Simulation summary

Formula; System; Theory; Result
gaseous TeO2(OH)2; name: dihydroxodioxotellurium; ωB97X-D3(BJ); "shortest centre–ligand Te–O bond distance 1.764 Å; max. central atom-ligand distance d(Te-O) 1.892 Å; smallest oxygen–tellurium–oxygen angle 99 deg; widest angle at tellurium between two Te–O bonds 128 deg"
gaseous Te(OH)(OiPr)⁻; doublet, anion of: hydroxo(isopropoxo)tellurium; ωB97X-D3(BJ); "shortest centre–ligand Te–O bond distance 2.135 Å; max. central atom-ligand distance d(Te-O) 2.157 Å; bond angle ∠(O–Te–O) 170 deg"
gaseous TeO2F; name: fluorodioxotellurium; ωB97X-D3(BJ); "shortest centre–ligand Te–O bond distance 1.761 Å; max. central atom-ligand distance d(Te-O) 1.924 Å; r(Te-F) 1.887 Å; smallest ∠(F–Te–O) 95 deg; ∠(F–Te–O)_max 102 deg; bond angle ∠(O–Te–O) 102 deg"
gaseous TeO2(OH); name: hydroxodioxotellurium; ωB97X-D3(BJ); "shortest centre–ligand Te–O bond distance 1.774 Å; max. central atom-ligand distance d(Te-O) 1.934 Å; smallest oxygen–tellurium–oxygen angle 98 deg; widest angle at tellurium between two Te–O bonds 101 deg"